Computed values

When orthorhombic Pca2₁ Hf$_{0.5}$Zr$_{0.5}$O$_2$ ((011) layer strained biaxially by -1%, random alloy modelled by a single Hf$_{16}$Zr$_{16}$O$_{64}$ SQS, no domain walls, long axis as 1 and polarization direction as 3, fluorite taken as the nonpolar reference) is calculated with DFT-LDA (remark: not checked against measurements), the elastic constant C$_{44}$ is 92 GPa, the elastic constant C$_{55}$ is 102 GPa and the elastic constant C$_{66}$ is 143 GPa.
We ran r2SCAN+rVV10 on polar orthorhombic (Pca21) HfO$_2$ with Gd on 3.12% of the cation sites and Nb on 3.12% of the cation sites (cell and ions relaxed to zero stress, single Hf$_{30}$GdNbO$_{64}$ SQS cell, single-domain state, 1 along the long axis, 3 along P measured from the fluorite phase) (remark: not checked against measurements) and found that its elastic constant C$_{44}$ is 96 GPa, its elastic constant C$_{55}$ is 96 GPa and its elastic constant C$_{66}$ is 138 GPa.
We ran GGA-PBEsol on polar orthorhombic (Pca21) ZrO2 with Y on 6.25% of the cation sites and compensating vacancies on 1.56% of the O sites ((001) film at -3% biaxial strain, one quasi-random Zr30Y2O63 cell, single domain, axis 1 the long one and 3 along the polarization as counted from fluorite) (remark: not checked against measurements) and found that its elastic constant C$_{44}$ is 79 GPa, its elastic constant C$_{55}$ is 84 GPa and its elastic constant C$_{66}$ is 128 GPa.
We ran HSE on HfO$_2$ doped with 12.5% Ta (cation-site basis) in the polar orthorhombic Pca2_1 phase, with 3.12% cation vacancies (cation-site basis) as charge compensation (cell and ions relaxed to zero stress, single Hf$_{27}$Ta$_4$O$_{64}$ SQS cell, single-domain state, 1 along the long axis, 3 along P measured from the fluorite phase) (remark: not checked against measurements) and found that its elastic constant C$_{44}$ is 91 GPa, its elastic constant C$_{55}$ is 84 GPa and its elastic constant C$_{66}$ is 127 GPa.